| formula | space group | method | result |
|---|---|---|---|
| orthorhombic NbFeBa₂O₆ | No. 38 | GGA-PBEsol | mean density of states in a window of roughly ±0.2 eV centred on E_F 0.232 states/eV per atom; spin polarization around the Fermi energy -55.22 %; maximum atom-resolved spin moment 3.516 μB |
| monoclinic Ti₂SnO₆ | No. 5 | SevenNet-l3i5+D3(BJ) (machine-learned potential) | incompressibility 9 GPa |